Calculated properties

interstitial O in amorphous InGaZnO4, mean over sites / DD-PBE0 + transition-state theory with r2SCAN prefactors (remark: a learned potential made the glass; not checked against measurements; it may sooner change its charge at some sites; a lower hop is often missed) / log10 of the lowest-barrier hop rate per second, charge -2, spare oxide ion moving on, at 100 °C: 0.4 / log10 of the lowest-barrier hop rate per second, charge -2, spare oxide ion moving on, at 250 °C: 4.0 / log10 of the lowest-barrier hop rate per second, charge -2, spare oxide ion moving on, at 400 °C: 6.1
RuHCl(CO)3 + H2 → RuH2(CO)3 + HCl (gas-phase protonolysis) / collision-limit rate theory on PW6B95-D3(BJ)//ωB97X-D3(BJ) (remark: the same calculation in ωB97M-V missed its lab check on rates; no saddle was found, and the real rate may be far lower) / base-10 logarithm of an upper limit to the limiting high-pressure rate constant k∞ in cm³ molecule⁻¹ s⁻¹ at 100 °C: -19.8 / base-10 logarithm of an upper limit to the limiting high-pressure rate constant k∞ in cm³ molecule⁻¹ s⁻¹ at 200 °C: -17.3 / base-10 logarithm of an upper limit to the limiting high-pressure rate constant k∞ in cm³ molecule⁻¹ s⁻¹ at 300 °C: -15.6 / base-10 logarithm of an upper limit to the limiting high-pressure rate constant k∞ in cm³ molecule⁻¹ s⁻¹ at 400 °C: -14.4
amorphous GeSe, reaction Ge-Ge + H2S → Ge-SH + H-Ge of one molecule with one Ge-Ge bond, at one 2.6 Å bond picked for a low transition state, with the attacked Ge bonded to 2 Se and 1 Ge, and the leaving Ge to 2 Se and 2 Ge at angles of 103°, 110° and 127° to the bond / rev-vdW-DF2 on r2SCAN+rVV10 geometries (remark: barely checked against measurements; a learned potential made the glass; other bonds change too; probably about 0.2 eV too low, to judge by coupled cluster on molecules) / barrier height from the molecule's lowest-energy configuration adjacent to the bond: 0.52 eV
amorphous In-Ga-Zn-O (In:Ga:Zn = 1:4:1), Ga atom (bonded to 4 O; 3.97 Å from the defect) at an O vacancy with one H 3.1 Å away (charge -1; as H on metal; the missing O was bonded to 3 Ga; the metals nearest to the vacant site are Ga at 1.6 Å, Ga at 2.3 Å, Ga at 2.6 Å, Ga at 3.0 Å and Zn at 3.2 Å) / r2SCAN (remark: not checked against measurements; a learned potential made the glass; it may ionize in a larger cell; metals trap two of the electrons, and in HSE06 such forms are almost never as stable as charge +1; includes a lasting rearrangement of the glass; without the cell's charged background, about 0.2 eV higher per unit of positive charge; with the core hole its sign may differ) / Ga 1s binding energy shift without final-state effects, relative to the Ga average in the defect-free film: 0.03 eV / defect-induced initial-state shift in the Ga 1s binding energy of the same atom: 0.44 eV
amorphous In-Zn oxide (In:Zn = 1:2), In atom (bonded to 4 O; to 5 O without the defect; 3.50 Å from the defect) at interstitial H (charge +1; as a hydroxyl; nearest metals In at 2.5 Å, In at 2.5 Å, In at 2.6 Å, In at 2.7 Å and In at 3.5 Å) / r2SCAN (remark: not checked against measurements; a learned potential made the glass; includes a lasting rearrangement of the glass; without the cell's charged background, about 0.2 eV higher per unit of positive charge; with the core hole its sign may differ) / In 1s binding energy shift without final-state effects, relative to the In average in the defect-free film: 0.38 eV / defect-induced initial-state shift in the In 1s binding energy of the same atom: 0.20 eV
La2O3 in P-3m1, A-type, tensile loading along [2-1-10], other stresses relaxed / r2SCAN / lowest vibrational frequency of a small supercell strained 5% in tension (rigid translations removed, imaginary shown as negative): 0.76 THz
compressively strained SiO2/Si(001) (1.5% biaxial), O atom (bonded to 2 Si at 1.64 to 1.68 Å with an angle of 135°; 3.0 Å from the defect's centre; 0.4 Å into the Si from the interface) at a Si vacancy (charge -1; spin moment 1 μB; 2.1 Å into the Si from the interface) in a stack / HSE06 ΔSCF (remark: atoms' shifts narrowly missed their lab check; one small model of the interface; the mean of any spin-split line; includes this model's interface dipole) / O 1s CLS vs. mean BE inside defect-free a-SiO2: -2.22 eV
substitutional Pb on the Ga site in freestanding GaSe monolayer / HSE06 (remark: a lower bound, as the guest's own compounds aren't counted; not checked against measurements) / E_form of the neutral defect, Ga-rich, Pb reference: fcc bulk: 1.97 eV / E_form of the neutral defect, Se-rich, Pb reference: fcc bulk: 0.55 eV
amorphous In-Ga-Zn oxide (In:Ga:Zn = 3:2:1), O atom (bonded to 2 In and 2 Zn; 3.93 Å from the defect) at an O vacancy holding two H (charge 0; as two H on metals; the missing O was bonded to 2 In, 1 Ga and 1 Zn; nearest metals Zn at 1.7 Å, Ga at 2.0 Å, In at 2.8 Å, In at 2.8 Å and In at 3.2 Å) / r2SCAN (remark: such values missed their lab check; a learned potential made the glass; includes a lasting rearrangement of the glass) / C_Q(¹⁷O): -3.07 MHz / EFG tensor asymmetry: 0.65
the aqueous reaction H2O2 + Si(OH)3(Si(GeH3)(SiH3)2) → H2O + Si(OH)3(OSi(GeH3)(SiH3)2), undissociated molecules at 1 mol/L in pure water, no explicit solvent / LC-ωPBE-D3(BJ)/SMD//B3LYP-D4 (remark: checked against only a few measurements) / ΔG of reaction (25 °C): -501.3 kJ/mol
unsupported 6-cation-layer (001) slab cleaved from ferroelectric o-ZrO2 (Pca21), polar direction [001], H2O taken up on top and bottom (1 each per 27 Å² cell), faces identified by the polarization of the freshly cut slab / r2SCAN on r2SCAN+rVV10 geometries (remark: the same calculation in r2SCAN+rVV10 missed its lab check; the film left that phase as it relaxed, and what it became depends on the search; rough, as the bare film leaves this phase) / E_ads per H2O on the clean slab (negative if exothermic): -1.632 eV
near-interface O interstitial at Al2O3 on GaN(0001), 3.8 Å into amorphous Al2O3 from interface 1 (Ga face, (0001), of GaN against Al2O3), bonded to 2 Al + 1 O at charge 0 and to 3 Al at charge -2 / HSE06 (remark: one site in one model; a metastable level; this method missed its lab check) / Fermi level position above the GaN VBM where the stable charge state changes between 0 and -1: 1.36 eV / E_CBM(GaN) − ε(0/-1): 1.85 eV / E(0/-1) − EV, with EV of amorphous Al2O3: 2.18 eV / (0/-1) charge transition level below the CBM of amorphous Al2O3: 3.26 eV / Fermi level position above the GaN VBM where the stable charge state changes between -1 and -2: 0.88 eV / E_CBM(GaN) − ε(-1/-2): 2.33 eV
near-interface Ga dangling bond (three N neighbours) with an extra O, Al2O3 on Al0.25Ga0.75N(0001), distance from interface 1 0.8 Å, within Al0.25Ga0.75N, (0001) Ga-face in contact with Al2O3 / HISS (remark: one site in one model; the site was built around H, so may be tight; a lower structure may be missing; the passivant also bonds to other atoms; not checked against measurements) / oxygen binding energy (positive when bound, relative to the free atom) for a charge-conserving reaction at q = +1: 1.89 eV / oxygen binding energy (positive when bound, relative to the free atom) for a charge-conserving reaction at q = 0: 4.05 eV / oxygen binding energy (positive when bound, relative to the free atom) for a charge-conserving reaction at q = -1: 6.60 eV / Eb vs. free O atom (EF = EV of Al0.25Ga0.75N, positive when bound): 1.89 eV / E_bind(O) (isolated-atom reference, exothermic positive, EF at midgap of Al0.25Ga0.75N): 3.73 eV / binding energy with respect to free atomic oxygen for a Fermi level at the Al0.25Ga0.75N conduction-band edge (positive means favourable): 6.60 eV
indium interstitial near the heterointerface of an amorphous HfO2 film on amorphous InGaZn4O7, 0.4 Å from interface 1 in a-HfO2, bonded to 4 O for q = +3 and to 3 O for q = +1 / HISS (remark: one site in one model; one charge is only metastable; includes a wider rearrangement of the stack; the defect moves or rebonds away from this site; not converged with the cell's size; its depth differs with its charge; the same calculation in HSE06 missed its lab check) / E(+3/+2) − EV, with EV of amorphous InGaZn4O7: 4.58 eV / E(+3/+1) − EV, with EV of amorphous InGaZn4O7: 3.84 eV
gas-phase dissociation Nb(O)H(OiPr)2 → NbH(OiPr)2 + O / B2GP-PLYP-D3(BJ)//ωB97X-D3(BJ) (remark: not checked against measurements) / bond dissociation energy D_0: 7.84 eV
reaction Ru(dmpd)2* → Ru(dmpd)* + dmpd* on Ru(0001) precovered with 7.5 O per nm², 1.59 nm² cell, dmpd: 2,4-dimethylpentadienyl / RPBE//rev-vdW-DF2 (remark: the barrier may be far too high, as the path may not begin at the reactant's lowest pose; DFT didn't follow the whole path; the saddle is mainly another motion than the bond's breaking; the reactant is unbound in this method, so this means little) / activation energy from the adsorbed reactant: 2.01 eV
cleavage of the Si–Si bond in the Si cluster model Si(SiH3)(OH)2-SiH3 by aqueous HF2⁻, no explicit water beyond the model, etchant concentration 1 mol·L⁻¹, associative mechanism / PBE0-D3(BJ)/SMD//B3LYP-D4 (remark: this method missed its lab check; with so few waters the separated reactants lie too high, so the etchant seems too reactive) / ΔG(separated reactants → reactant complex) at 25 °C: -4.9 kJ/mol / ΔG_TS1 relative to the sum of the isolated reactants (Si–F bond making, T = 25 °C): 33.3 kJ/mol / Gibbs free energy of the intermediate (adduct) relative to the separated reactants at 25 °C: 19.5 kJ/mol / ΔG‡ of TS2 for Si–Si scission with 2 H transfers at 25 °C, measured from the separated reactants: 39.3 kJ/mol / Gibbs free energy of the product complex relative to the separated reactants at 25 °C: -105.4 kJ/mol
initially bare Rh(100), after adsorbing 10.5 H per nm², 1.15 nm² cell / rev-vdW-DF2//r2SCAN+rVV10 (remark: r2SCAN+rVV10 missed its lab check on level shifts; r2SCAN+rVV10's magnetism here may be an artefact) / work function Φ: 5.72 eV / change in work function from the unmodified surface: 0.34 eV
SiO2 on the {0001} faces of 4H-SiC, C atom (bonded to 4 Si at 1.91 to 1.94 Å; 3.1 Å from the defect's centre; 0.5 Å into the 4H-SiC from the interface at the C face (000-1) of 4H-SiC) at a C dangling bond (backed by three Si) with N in place of the C (charge 0; 0.9 Å into the 4H-SiC from the interface at the C face (000-1) of 4H-SiC) in a stack / r2SCAN ΔSCF on HSE06 geometries (remark: atoms' shifts narrowly missed their lab check; one small model of the interface) / C 1s binding energy minus its average over interior sites of the 4H-SiC without the defect: 0.67 eV
the reaction MoHCp(CO)3* → MoHCp(CO)2* + CO* on Mo(110) precovered with 1.7 (Cp) per nm², 1.75 nm² cell / harmonic transition-state theory on r2SCAN+rVV10//rev-vdW-DF2 (remark: the same calculation in rev-vdW-DF2 missed its lab check on clean surfaces' barriers; an earlier saddle may be higher; may be too fast, as any rise to the separated fragments isn't counted) / log10 of the unblocked reaction probability per gas-surface encounter at 300 °C (no blocking by the layer): 0.0
sinoite (Si2N2O), Mn_{Si}, total magnetic moment 4 μB for q = -1 and 5 μB for q = -2 / HSE06 (remark: such energies were too low in their lab check) / photon energy of vertical emission on electron capture at charge -1, if radiative: 1.74 eV / E_opt (vertical), electron photoionization to the conduction band from charge -2: 3.87 eV / vertical emission energy for radiative capture of a hole by the defect in charge state -2: 2.73 eV / vertical hole photoionization energy of the defect in charge state -1: 4.85 eV
m-HfO2, (Ba_{Hf} + W_{Hf}) complex, charge -2, spin 1, about C1 symmetry, nucleus: Hf with 7 O at 2.05 to 2.25 Å, 3.46 Å from the atom with the most spin / PBEsol on HSE06 geometries / spin-up minus spin-down electron count in the atom's Voronoi cell: 0.007 electrons
amorphous In-Zn oxide (In:Zn = 5:1), In atom (bonded to 5 O at 2.06 to 2.21 Å) (the higher in coupling of 2 such), defect-free, quenched sample 5 / HSE06 on r2SCAN geometries (remark: such values missed their lab check, which had only other elements; a learned potential made the glass) / indium-115 quadrupolar coupling C_Q: 233 MHz
non-crystalline As2Se3, one CH4 molecule / PBE0-D3(BJ) on r2SCAN+rVV10 geometries (remark: not checked against measurements; a learned potential made the glass) / solution energy at the most stable site (relative to the free gas, negative if bound, median of 5 cells): -0.23 eV
cubic diamond (C), Pt_{C}, defect charge of +2 / PBEsol (partly with r2SCAN force constants) + T-matrix (remark: not checked against measurements; from a small supercell, whose images affect the defect strongly) / lowest-lying phonon scattering resonance frequency, phase-shift derived, sharp or broad: 4.6 THz
low quartz (SiO2), (S_{O} + Zr_{Si}) complex, charge +2, atom: O with 1 Si at 1.71 Å, 1 S at 1.78 Å and 1 Zr at 2.15 Å, 1.6 Å from the defect / r2SCAN / ground-state partial charge on oxygen from Bader analysis: -1.32 e / change in O Bader charge relative to the perfect crystal: 0.30 e
β-Ga2O3 in C2/m, Br on O's site, charge +1, on the O site with 3 Ga at 1.84 to 1.94 Å, atom: Ga with 3 O at 1.80 to 1.82 Å and 1 Br at 2.40 Å, 2.4 Å from the defect / HSE06 ΔSCF on r2SCAN geometries (remark: such values missed their lab check, which had only other elements) / Ga 2p binding energy shift with respect to the corresponding site in the pristine bulk: 0.97 eV / Ga 2p XPS chemical shift vs. the mean of all gallium sites in the defect-free crystal: 1.02 eV
HfZrO4 in Pc, C on O's site next to Sr on Hf's site, polar orthorhombic phase, Hf and Zr in alternate (001) planes, charge +1, spin 1/2, on the O site with 2 Hf and 2 Zr at a mean 2.19 Å, about C1 symmetry, nucleus: O with 1 C at 1.38 Å, 2 Hf at 2.14 to 2.56 Å and 1 Zr at 2.31 Å, 1.38 Å from the atom with the most spin / HSE06 (remark: this charge is never the stable one) / atomic p spin population ρp (PAW sphere): 0.058 electrons
V_O near the a-Al2O3/1L-WSe2 interface, 1.7 Å deep in the a-Al2O3 layer measured from interface 1, bonded to 3 Al / HSE06+D3(BJ) (remark: one site in one model; a metastable level; not converged with the cell's size; a lower structure may be missing; this method missed its lab check; includes rebonding) / ΔQ = (Σ mi ΔR_i²)^½ between charge states +2 and +1: 11.5 amu^½ Å
CuAl in C2/m, Cl at a vacancy of Al near Al on Cu's site, replacing one 2a Cu atom, cell with β = 125° / LAK + defect scattering theory (remark: not checked against measurements) / average residual resistivity per at.% over crystal directions, dilute limit: 17.7 μΩ cm per at.%
amorphous In-Ga-Zn-O (In:Ga:Zn = 1:2:1), Ga atom (bonded to 4 O; 2.88 Å from the defect) at an O vacancy holding one H (charge +1; as H on metal; the missing O was bonded to 2 Ga and 1 Zn; nearest metals Ga at 1.7 Å, Zn at 2.2 Å, Ga at 2.9 Å, Ga at 3.0 Å and Zn at 3.3 Å) / HSE06 on r2SCAN geometries (remark: such values missed their lab check; a learned potential made the glass; includes a lasting rearrangement of the glass) / C_Q (e²qQ/h) of ⁷¹Ga: -16.5 MHz
wurtzite GaN alloyed with Ca and Hf at 16.7% and 16.7% of the cation sites, respectively, (0001) epitaxial film, biaxial strain of +2%, alloy modelled by one Ga32Ca8Hf8N48 SQS, spatially uniform P reversal passing through hexagonal BN-like layers / LDA (remark: the same calculation in r2SCAN+rVV10 missed its lab check; real films switch at far lower fields) / ideal coercive field from the steepest point of the switching energy profile, forward: 20.6 MV/cm / Ec,int from the path's maximum slope, backward direction: 20.8 MV/cm